Simulation summary

Within r2SCAN+rVV10, the etch step (*Ge)GeH3 + HF(g) + H2O(g) → *GeH + GeH3F(g) + H2O(g) (HF breaking the last Ge-Ge back bond, with H2O as the proton's relay) on Ge(111), with one H on each top Ge atom (1.25 nm² cell) is found to have a change in the cell's outward dipole (after the step, with any gaseous product gone, from the surface before the step) of -0.01 e Å.

Within r2SCAN+rVV10, the reaction Si-H* + WCl5 → Si-WCl4* + HCl (ligand exchange on a hydrogen-ended surface) on H-terminated Si(100)-(2×1) with one H per dimer atom (periodic cell with a 1.18 nm² cross section) is found to have a change in the cell's outward dipole (at the transition state, from the surface before the step) of -0.26 e Å, a Hirshfeld charge of the reacting Si atom (at the transition state) of -0.04 e, a Hirshfeld charge of the reacting H atom (at the transition state) of -0.01 e, a Hirshfeld charge of the reacting W atom (at the transition state) of 0.65 e, a Hirshfeld charge of the reacting Cl atom (at the transition state) of -0.05 e and a change in the cell's outward dipole (after the step, with any gaseous product gone, from the surface before the step) of -0.18 e Å.